TiWRu3Ni3 [Pmm2] (+1.5% biaxial strain in the (100) plane) was studied in PBEsol, where its density of states within about 0.2 eV of the Fermi level equals 0.952 states/eV per atom, its energy relative to the unstrained cell equals 5.244 meV/atom and its mean in-plane stress, positive in tension equals 4.090 GPa.